First-principles data

When gaseous Fe(C2H4)(CO)3⁻ (doublet, anion of: tricarbonyl(ethylene)iron) is calculated with ωB97X-D3(BJ), the charge on the Fe atom from Hirshfeld population analysis (HPA) is -0.09 e, the stockholder (Hirshfeld) charge on the coordinated ethene is -0.30 e, the algebraically smallest Hirshfeld charge of an individual carbon monoxide ligand is -0.22 e, the most positive stockholder (Hirshfeld) charge on a single carbon monoxide ligand is -0.18 e, the Hirshfeld spin population on the Fe atom is 1.00 and the Hirshfeld spin population on the ethylene ligand is -0.01.
We ran r2SCAN+rVV10 on a shorted capacitor of wurtzite Al0.67Sc0.33N (0001) between W(110) electrodes (8 cation planes thick, ordered alloy with zigzag chains of the rarer cation, bcc W strained to fit the film, abrupt single-domain model) (remark: this method missed its lab check; includes any change in the interface's bonding) and found that its n-type SBH difference between polarization states (away from minus toward the electrode) is -0.51 eV, its thick-film-scaled change in the interfacial barrier E$_{C}$ − E$_{F}$ on ferroelectric switching (P away from minus toward the electrode) is -0.49 eV and its λ$_{eff}$ is -0.021 Å.
We ran PBEsol on the band of the bend of SiH bonded to three Si (mixed with the rock of BH2 bonded to Si; 7 modes per cell) at the reacting site after the step BH3(g) → BH2* + H* (at two bonded surface atoms (bare Si and bare Si)) on otherwise H-saturated Si(110) surface (computational cell 1.3 nm² in area) (remark: not checked against measurements; the product may have lower forms; rough, from few k-points) and found that its in-plane infrared intensity I$_{x}$ + I$_{y}$ per cell is 1700 km/mol.
When CH$_{4}$ adsorbed on tetragonal MoSi$_{2}$(110) with mixed Mo/Si termination is calculated with optB88-vdW//rev-vdW-DF2 (remark: the same calculation in rev-vdW-DF2 missed its lab check), the energy of adsorption (negative = exothermic) is -0.25 eV.
We ran r2SCAN on an O atom (bonded to 4 Zn; 3.52 Å from the defect) at interstitial H (charge -1; as a hydroxyl; nearest metals Zn at 2.4 Å, Zn at 2.4 Å, Zn at 2.6 Å, Zn at 2.8 Å and Zn at 2.9 Å) in amorphous oxide of In and Zn in the atomic ratio 1:5 (remark: not checked against measurements; a learned potential made the glass; it may ionize in a larger cell; metals trap two of the electrons, and in HSE06 such forms are almost never as stable as charge +1; includes a lasting rearrangement of the glass; without the cell's charged background, about 0.2 eV higher per unit of positive charge; with the core hole its sign may differ) and found that its initial-state contribution to the O 1s binding energy shift from the average over O atoms in the defect-free film is 0.37 eV and its initial-state O 1s core-level shift (CLS) from the same atom's binding energy in the pristine structure is 0.03 eV.
When the dissociation of adsorbed Mo(CH$_{3}$)Cl$_{2}$ into adsorbed Mo(CH$_{3}$)Cl and Cl on Mo(110) is calculated with rev-vdW-DF2, the r(Mo···Cl) of the scissile bond in the transition structure is 2.89 Å, the magnitude of the imaginary frequency at the transition state in the rigid-slab approximation is 33 1/cm, the net charge on the adsorbate at the saddle point (Bader partitioning) is -1.16 e and the ΔZPE‡ (forward) is -0.01 eV.
When the reaction Hf(OtBu)4 → HfC16H36O4(H)* (in which the surface's O-H bond parts, with what it took from the surface in brackets; Hf(OtBu)4 = tetrakis(tert-butoxo)hafnium) on amorphous MoO$_{3}$, OH coverage 4.1 nm⁻² (native MoOx model) (1.46 nm² of surface per supercell) is calculated with HSE06-D3(BJ)//r2SCAN+rVV10 (remark: not checked against measurements; one patch of a glass that a learned potential made), the ΔE$_{rxn}$ (separated reactants → adsorbed products, surface annealed) is -2.03 eV.
We ran r2SCAN on polar orthorhombic (Pca21) Hf0.5Zr0.5O2 with Er on 12.5% of the cation sites and compensating vacancies on 3.12% of the O sites (stress-free, one quasi-random Hf14Zr14Er4O62 cell) and found that its orientationally averaged static dielectric constant, clamped cell is 24.6, its static relative permittivity ε$_{r}$ along the long axis a at constant strain is 20.7, its static relative permittivity ε$_{r}$ along the b axis at constant strain is 24.7 and its ε$_{cc}$(0) at fixed strain, c being the polar axis is 28.4.
We ran ωB97M-V//PBE0-D3(BJ) on the gas-phase reaction Ta(NEt)(NEtMe)3 → Ta(NEt)(NEtMe)2 + NEtMe (remark: not checked against measurements) and found that its bond dissociation energy at 298 K (as an enthalpy) is 379.3 kJ/mol, its free energy change ΔG for the reaction at 298 K, 1 bar is 315 kJ/mol, its free energy change ΔG for the reaction at 500 K, 1 bar is 270 kJ/mol and its free energy change ΔG for the reaction at 700 K, 1 bar is 226 kJ/mol.
When the point defect $\mathrm{Mg_{Al}}$ in Al$_{3}$Nb (space group I4/mmm, no. 139) (D0_22-ordered, aluminum site at Wyckoff 2b) is calculated with PBEsol (remark: not checked against measurements), the defect formation energy relative to the lowest-energy Mg site at the Al-rich limit where a native defect becomes spontaneous is 1.15 eV, the defect formation energy relative to the lowest-energy Mg site at the Nb-rich limit where a native defect becomes spontaneous is 0.00 eV and the defect formation energy relative to the lowest-energy Mg site, with chemical potentials halfway between their extremes is 0.00 eV.
We ran transition-state theory on RPBE//r2SCAN+rVV10 on the reaction Si2H6(g) → SiH3* + SiH3* (dissociative adsorption) at the two atoms of one dimer (bare Si and bare Si) on Si(001)-(2×1) with spectator H adatoms and a single Sn atom buried directly below the reaction site (slab model with a 2.36 nm² lateral cell) (remark: r2SCAN+rVV10 missed its lab check on barriers) and found that its lg(r/s⁻¹) per free surface site, gas → TS, 1 Torr, 400 °C is -3.2, its lg(r/s⁻¹) per free surface site, gas → TS, 1 Torr, 600 °C is -1.9, its lg(r/s⁻¹) per free surface site, gas → TS, 1 Torr, 800 °C is -1.1 and its lg(r/s⁻¹) per free surface site, gas → TS, 1 Torr, 1000 °C is -0.5.
When the point defect $\mathrm{Ga_{Mg}}$ in rocksalt MgO (q = +1, without phonon-carrier scattering) is calculated with r2SCAN + T-matrix and Boltzmann transport (remark: this method missed its lab check on dopants that give free carriers; the defect's scattering is probably a little low), the defect concentration for a 10% reduction in lattice thermal conductivity at room temperature is 4.5e+19 cm^-3 and the defect concentration for a 50% reduction in lattice thermal conductivity at room temperature is 8.1e+20 cm^-3.